First-principles data

With HSE06, we obtain for Hf incorporated on the Ba sublattice (site 1 of 2) in TiBaO$_3$ (No. 20) (1 in 6) (remark: doubtful: the cell isn't fully relaxed) an energy of substitution of 2.09 eV.
With r2SCAN+D3(BJ)-ATM, we obtain for As incorporated on the S sublattice (site 3 of 3) in CdMgSSe (No. 156) (1 in 9) an energy of substitution of 3.28 eV.
With SCAN+rVV10, we obtain for Be incorporated on the Si sublattice in Ti$_3$C$_2$Si (No. 194) (1 in 8) (remark: doubtful: it includes the strain energy of another functional's geometry) an energy of substitution of 1.34 eV.
With PBEsol, we obtain for Si incorporated on the Ga sublattice in Ga$_2$Mg$_5$Ca (No. 71) (1 in 6) an energy of substitution of 0.06 eV.
With WC, we obtain for As incorporated on the Sn sublattice in Sn$_2$Pd$_9$Hf (No. 123) (1 in 4) (remark: doubtful: it includes the strain energy of another functional's geometry) an energy of substitution of 1.40 eV.
With r²SCAN, we obtain for Mo substituting for Ta in 2H-TaS2 (P63/mmc) (1 in 8) (remark: doubtful: it includes the strain energy of another functional's geometry) an energy of substitution of 0.66 eV.
With PET-OMat-S (machine-learned potential), we obtain for Sb substituting for S (next to 1 In, 2 Mg and 1 Sc) in MgScInS4 (Imma) (1 in 16) an energy of substitution of 3.18 eV.
With PBEsol, we obtain for Se incorporated on the Te sublattice (site 3 of 3) in Sc$_5$SiTe$_5$ (No. 2) (1 in 15) an energy of substitution of -0.75 eV.